Computed values

| crystal | symmetry | functional | result |
|---|---|---|---|
| La2GeSi2 | C2/m | r2SCAN | interband imaginary permittivity ε″ at 0.5 eV 77; interband imaginary permittivity ε″ at 0.75 eV 54; interband imaginary permittivity ε″ at 1 eV 39; interband imaginary permittivity ε″ at 1.25 eV 29; interband imaginary permittivity ε″ at 1.5 eV 24; interband imaginary permittivity ε″ at 2 eV 17 |
| Pd2Hg5 | P4/mbm, No. 127 | r2SCAN | interband imaginary permittivity ε″ at 0.5 eV 102; interband imaginary permittivity ε″ at 0.75 eV 75; interband imaginary permittivity ε″ at 1 eV 39; interband imaginary permittivity ε″ at 1.25 eV 21; interband imaginary permittivity ε″ at 1.5 eV 14; interband imaginary permittivity ε″ at 2 eV 12 |
| Bi4As3 | R-3m, No. 166 | r2SCAN+rVV10 | interband imaginary permittivity ε″ at 0.5 eV 203; interband imaginary permittivity ε″ at 0.75 eV 115; interband imaginary permittivity ε″ at 1 eV 59; interband imaginary permittivity ε″ at 1.25 eV 61; interband imaginary permittivity ε″ at 1.5 eV 46; interband imaginary permittivity ε″ at 2 eV 20 |
| SrAg4Au2 | Cmmm, No. 65 | r2SCAN | interband imaginary permittivity ε″ at 0.5 eV 71; interband imaginary permittivity ε″ at 0.75 eV 32; interband imaginary permittivity ε″ at 1 eV 17; interband imaginary permittivity ε″ at 1.25 eV 14; interband imaginary permittivity ε″ at 1.5 eV 17; interband imaginary permittivity ε″ at 2 eV 11 |
| Ca3CuAg | P21/m, No. 11 | r2SCAN | interband imaginary permittivity ε″ at 3 eV 3.1; interband imaginary permittivity ε″ at 5 eV 2.7 |
| CaMgAg2Ga2 | P-3m1, No. 164 | r2SCAN | interband imaginary permittivity ε″ at 3 eV 12; interband imaginary permittivity ε″ at 5 eV 4.7 |
| CaPdPtIn5 | Imm2 | r2SCAN | interband imaginary permittivity ε″ at 0.5 eV 41; interband imaginary permittivity ε″ at 0.75 eV 40; interband imaginary permittivity ε″ at 1 eV 51; interband imaginary permittivity ε″ at 1.25 eV 38; interband imaginary permittivity ε″ at 1.5 eV 35; interband imaginary permittivity ε″ at 2 eV 21 |
| Y2Mg2Pd3 | C2/m, No. 12 | r2SCAN | interband imaginary permittivity ε″ at 3 eV 8.2; interband imaginary permittivity ε″ at 5 eV 6.0 |
| HfMoAg | P4/nmm, No. 129 | r2SCAN | interband imaginary permittivity ε″ at 0.5 eV 21; interband imaginary permittivity ε″ at 0.75 eV 19; interband imaginary permittivity ε″ at 1 eV 25; interband imaginary permittivity ε″ at 1.25 eV 26; interband imaginary permittivity ε″ at 1.5 eV 22; interband imaginary permittivity ε″ at 2 eV 27 |
| Rh4Pt5Zn | P4/mmm | r2SCAN | interband imaginary permittivity ε″ at 3 eV 13; interband imaginary permittivity ε″ at 5 eV 4.7 |
| Ba2PdAu3 | Pmm2, No. 25 | r2SCAN | interband imaginary permittivity ε″ at 0.5 eV 30; interband imaginary permittivity ε″ at 0.75 eV 13; interband imaginary permittivity ε″ at 1 eV 9.0; interband imaginary permittivity ε″ at 1.25 eV 12; interband imaginary permittivity ε″ at 1.5 eV 13; interband imaginary permittivity ε″ at 2 eV 11 |
| Hf2Zr2Pd | C2/m, No. 12 | r2SCAN | interband imaginary permittivity ε″ at 0.5 eV 106; interband imaginary permittivity ε″ at 0.75 eV 60; interband imaginary permittivity ε″ at 1 eV 45; interband imaginary permittivity ε″ at 1.25 eV 34; interband imaginary permittivity ε″ at 1.5 eV 30; interband imaginary permittivity ε″ at 2 eV 19 |
| LaAl4 | I4/mmm | r2SCAN | interband imaginary permittivity ε″ at 0.5 eV 44; interband imaginary permittivity ε″ at 0.75 eV 51; interband imaginary permittivity ε″ at 1 eV 52; interband imaginary permittivity ε″ at 1.25 eV 37; interband imaginary permittivity ε″ at 1.5 eV 30; interband imaginary permittivity ε″ at 2 eV 25 |
| MnRh3Al2 | P4/mmm | r2SCAN | interband imaginary permittivity ε″ at 0.5 eV 45; interband imaginary permittivity ε″ at 0.75 eV 37; interband imaginary permittivity ε″ at 1 eV 34; interband imaginary permittivity ε″ at 1.25 eV 28; interband imaginary permittivity ε″ at 1.5 eV 24; interband imaginary permittivity ε″ at 2 eV 20 |
| ordered In0.875Al0.125 | Fm-3m, No. 225 | r2SCAN | interband imaginary permittivity ε″ at 0.5 eV 72; interband imaginary permittivity ε″ at 0.75 eV 29; interband imaginary permittivity ε″ at 1 eV 23; interband imaginary permittivity ε″ at 1.25 eV 37; interband imaginary permittivity ε″ at 1.5 eV 44; interband imaginary permittivity ε″ at 2 eV 13 |
| MoNiP2 | Pnma, No. 62 | r2SCAN | interband imaginary permittivity ε″ at 0.5 eV 49; interband imaginary permittivity ε″ at 0.75 eV 42; interband imaginary permittivity ε″ at 1 eV 32; interband imaginary permittivity ε″ at 1.25 eV 24; interband imaginary permittivity ε″ at 1.5 eV 21; interband imaginary permittivity ε″ at 2 eV 21 |
| V3W2Ru | P4/mmm, No. 123 | r2SCAN | interband imaginary permittivity ε″ at 0.5 eV 50; interband imaginary permittivity ε″ at 0.75 eV 46; interband imaginary permittivity ε″ at 1 eV 46; interband imaginary permittivity ε″ at 1.25 eV 38; interband imaginary permittivity ε″ at 1.5 eV 33; interband imaginary permittivity ε″ at 2 eV 33 |
| In9Ga2Sn | P4/mmm, No. 123 | r2SCAN | interband imaginary permittivity ε″ at 3 eV 5.0; interband imaginary permittivity ε″ at 5 eV 1.0 |
| Y3Rh9Sn3B2 | P-62m | r2SCAN | interband imaginary permittivity ε″ at 0.5 eV 28; interband imaginary permittivity ε″ at 0.75 eV 32; interband imaginary permittivity ε″ at 1 eV 37; interband imaginary permittivity ε″ at 1.25 eV 32; interband imaginary permittivity ε″ at 1.5 eV 26; interband imaginary permittivity ε″ at 2 eV 20 |
| La7Bi | Fm-3m, No. 225 | r2SCAN | interband imaginary permittivity ε″ at 3 eV 9.4; interband imaginary permittivity ε″ at 5 eV 5.1 |
| Y6C2Bi3 | I4/mmm, No. 139 | r2SCAN+rVV10 | interband imaginary permittivity ε″ at 0.5 eV 17; interband imaginary permittivity ε″ at 0.75 eV 15; interband imaginary permittivity ε″ at 1 eV 9.5; interband imaginary permittivity ε″ at 1.25 eV 7.8; interband imaginary permittivity ε″ at 1.5 eV 8.0; interband imaginary permittivity ε″ at 2 eV 9.2 |
| C8H4CuN4NiS4 | P42/mmc, No. 131 | r2SCAN+rVV10 | interband imaginary permittivity ε″ at 0.5 eV 0.37; interband imaginary permittivity ε″ at 0.75 eV 0.17; interband imaginary permittivity ε″ at 1 eV 0.10; interband imaginary permittivity ε″ at 1.25 eV 2.4; interband imaginary permittivity ε″ at 1.5 eV 5.5; interband imaginary permittivity ε″ at 2 eV 1.1 |
| ZrPd4Au3 | I4/mmm | r2SCAN | interband imaginary permittivity ε″ at 0.5 eV 66; interband imaginary permittivity ε″ at 0.75 eV 47; interband imaginary permittivity ε″ at 1 eV 29; interband imaginary permittivity ε″ at 1.25 eV 29; interband imaginary permittivity ε″ at 1.5 eV 29; interband imaginary permittivity ε″ at 2 eV 32 |
| MgGa2P2 | P63/mmc, No. 194 | r2SCAN | interband imaginary permittivity ε″ at 0.5 eV 0.00; interband imaginary permittivity ε″ at 0.75 eV 0.03; interband imaginary permittivity ε″ at 1 eV 0.19; interband imaginary permittivity ε″ at 1.25 eV 0.21; interband imaginary permittivity ε″ at 1.5 eV 0.19; interband imaginary permittivity ε″ at 2 eV 1.6 |
| ScNbRu2 | Pmma, No. 51 | r2SCAN | interband imaginary permittivity ε″ at 3 eV 24; interband imaginary permittivity ε″ at 5 eV 16 |
| CaY2ScBi4 | P2/m, No. 10 | r2SCAN+rVV10 | interband imaginary permittivity ε″ at 0.5 eV 2.7; interband imaginary permittivity ε″ at 0.75 eV 18; interband imaginary permittivity ε″ at 1 eV 19; interband imaginary permittivity ε″ at 1.25 eV 17; interband imaginary permittivity ε″ at 1.5 eV 12; interband imaginary permittivity ε″ at 2 eV 10 |
| Nb12Sn3Bi | Pmmm | r2SCAN | interband imaginary permittivity ε″ at 3 eV 21; interband imaginary permittivity ε″ at 5 eV 8.9 |
| Ca2Au6Ga | P-3m1, No. 164 | r2SCAN | interband imaginary permittivity ε″ at 3 eV 4.9; interband imaginary permittivity ε″ at 5 eV 5.7 |
| Ba8RhPt3 | R-3m, No. 166 | r2SCAN+rVV10 | interband imaginary permittivity ε″ at 0.5 eV 33; interband imaginary permittivity ε″ at 0.75 eV 23; interband imaginary permittivity ε″ at 1 eV 15; interband imaginary permittivity ε″ at 1.25 eV 11; interband imaginary permittivity ε″ at 1.5 eV 10; interband imaginary permittivity ε″ at 2 eV 8.7 |
| Sr12Ag6In | Im-3, No. 204 | r2SCAN | interband imaginary permittivity ε″ at 0.5 eV 82; interband imaginary permittivity ε″ at 0.75 eV 52; interband imaginary permittivity ε″ at 1 eV 25; interband imaginary permittivity ε″ at 1.25 eV 16; interband imaginary permittivity ε″ at 1.5 eV 14; interband imaginary permittivity ε″ at 2 eV 11 |
| HoCuSb2 | P4/nmm | r2SCAN | interband imaginary permittivity ε″ at 3 eV 20; interband imaginary permittivity ε″ at 5 eV 8.7 |
| SrCa2Cu9 | R-3m, No. 166 | r2SCAN | interband imaginary permittivity ε″ at 0.5 eV 112; interband imaginary permittivity ε″ at 0.75 eV 73; interband imaginary permittivity ε″ at 1 eV 33; interband imaginary permittivity ε″ at 1.25 eV 26; interband imaginary permittivity ε″ at 1.5 eV 14; interband imaginary permittivity ε″ at 2 eV 8.0 |